Mg-doped m-Hf0.75Zr0.25O2 (P21/c), 6.25 cat% Mg, with 3.12% compensating O vacancies, fully relaxed Hf23Zr7Mg2O62 supercell, one special quasi-random structure / DFT (r2SCAN) (remark: not checked against measurements) / mean optical permittivity: 4.48
tetragonal (P42/nmc) Hf0.5Zr0.5O2 with N on 3.12% of the anion sites and F on 3.12% of the anion sites, stress-free, one quasi-random Hf16Zr16O60N2F2 cell / DFT (LDA) (remark: not checked against measurements; the tetragonal cell is distorted, and is tetragonal only on average) / mean optical permittivity: 5.39
polar orthorhombic (Pca21) HfO2 with Ca on 3.12% of the cation sites and Mo on 3.12% of the cation sites, stress-free, one quasi-random Hf30CaMoO64 cell / DFT-PBEsol (remark: not checked against measurements) / mean optical permittivity: 5.28
praseodymium-doped ZrO2 in the polar Pca2_1 phase, Pr on 12.5% of cation sites with compensating V_O on 3.12% of O sites, fully relaxed Zr28Pr4O62 supercell, one special quasi-random structure / DFT (r2SCAN) (remark: not checked against measurements; the polar phase is strongly distorted) / mean optical permittivity: 4.91
HfO2 (monoclinic, P21/c) with anion-site fractions of 1.56% N and 1.56% H, fully relaxed Hf32O62NH supercell / r²SCAN+rVV10 (remark: not checked against measurements) / mean optical permittivity: 4.63
polar orthorhombic (Pca21) HfO2 with La on 6.25% of the cation sites and compensating vacancies on 1.56% of the O sites, with the dopants filling adjacent cation planes in turn, normal to the polar phase's b axis, fully relaxed Hf30La2O63 supercell / hybrid DFT (HSE06) (remark: not checked against measurements) / mean optical permittivity: 4.39
polar orthorhombic HfO2 (space group Pca2_1) with 3.12% of the cations replaced by Ba and 3.12% by Mo, fully relaxed Hf30BaMoO64 supercell, one special quasi-random structure / DFT (r2SCAN) (remark: not checked against measurements) / mean optical permittivity: 4.83
polar orthorhombic ZrO2 (space group Pca2_1) with 6.25% of the cations replaced by Y and 6.25% by V, fully relaxed Zr28Y2V2O64 supercell, one special quasi-random structure / DFT (LDA) (remark: not checked against measurements) / mean optical permittivity: 5.68
Sr/W co-substituted HfO2 (monoclinic, P21/c) with cation fractions of 6.25% and 6.25%, respectively, fully relaxed Hf28Sr2W2O64 supercell, one special quasi-random structure / DFT (r2SCAN) (remark: not checked against measurements) / mean optical permittivity: 4.65
polar orthorhombic (Pca21) HfO2 with Y on 3.12% of the cation sites and H on 1.56% of the anion sites, fully relaxed Hf31YO63H supercell, one special quasi-random structure / hybrid DFT (HSE06) (remark: not checked against measurements) / mean optical permittivity: 4.41
tetragonal P42/nmc HfO2 with Ba and Ta substituting 6.25% and 12.5% of the cations, respectively, fully relaxed Hf26Ta4Ba2O64 supercell, one special quasi-random structure / DFT (r2SCAN) (remark: not checked against measurements; the tetragonal cell is distorted, and is tetragonal only on average) / mean optical permittivity: 4.78
Ga-doped m-Hf0.25Zr0.75O2 (P21/c), 12.5 cat% Ga, with 3.12% compensating O vacancies, fully relaxed Zr21Hf7Ga4O62 supercell, one special quasi-random structure / hybrid DFT (HSE06) (remark: not checked against measurements) / mean optical permittivity: 4.33
monoclinic ZrO2 of space group P21/c doped with La (6.25% of cation sites) and Sc (6.25% of cation sites), compensated by vacancies on 3.12% of O sites, fully relaxed Zr28La2Sc2O62 supercell, one special quasi-random structure / DFT-PBEsol (remark: not checked against measurements) / mean optical permittivity: 5.19
monoclinic (P21/c) HfO2 with Ga on 9.38% of the cation sites and V on 9.38% of the cation sites, stress-free, one quasi-random Hf26Ga3V3O64 cell / hybrid DFT (HSE06) (remark: not checked against measurements) / mean optical permittivity: 4.43
tetragonal P42/nmc Hf0.5Zr0.5O2 with La and Ta substituting 6.25% and 6.25% of the cations, respectively, Hf14Zr14La2Ta2O64 SQS supercell, one configuration, matched to the polar phase's (001) plane at +2% biaxial strain, own lowest-energy orientation / DFT (LDA) (remark: not checked against measurements; the tetragonal cell is distorted, and is tetragonal only on average) / mean optical permittivity: 5.09
tetragonal (P42/nmc) Hf0.5Zr0.5O2 with Se on 1.56% of the anion sites, stress-free, one quasi-random Hf16Zr16O63Se cell / DFT (LDA) (remark: not checked against measurements; the tetragonal cell is distorted, and is tetragonal only on average) / mean optical permittivity: 5.48
monoclinic (P21/c) HfO2 with Ca on 6.25% of the cation sites and Ta on 12.5% of the cation sites, stress-free, one quasi-random Hf26Ta4Ca2O64 cell / hybrid DFT (HSE06) (remark: not checked against measurements) / mean optical permittivity: 4.31